Calculated properties

Within transition-state theory on optB88-vdW//r2SCAN+rVV10 (no better than guessing on published processes), the initial uptake of trichloro(cyclopentadienyl)hafnium after the inhibitor acetylacetone (enol) (100 Pa; a full layer wherever it stays) on bare W(110) surface versus an amorphous Si3N4 surface with 4.3 NH2 per nm² and 4.3 NH per nm² (at 10 Pa precursor) (remark: r2SCAN+rVV10 missed its lab check on sticking probabilities; first steps on ideal surfaces, not a film's selectivity; one patch of a glass that a learned potential made; the limits are for a further step that takes 1 s or no time; the slab has a lower form; this approach missed its lab check on selectivity; uptake on W(110) is rough) is found to have a lower limit of log10 of the uptake rate on W(110) over that on Si3N4 (150 °C) of 23.7, a lower limit of log10 of the uptake rate on W(110) over that on Si3N4 (250 °C) of 18.5, a lower limit of log10 of the uptake rate on W(110) over that on Si3N4 (350 °C) of 13.8, a upper limit of log10 of the uptake rate on W(110) over that on Si3N4 (150 °C) of 45.3, a upper limit of log10 of the uptake rate on W(110) over that on Si3N4 (250 °C) of 37.0 and a upper limit of log10 of the uptake rate on W(110) over that on Si3N4 (350 °C) of 31.4.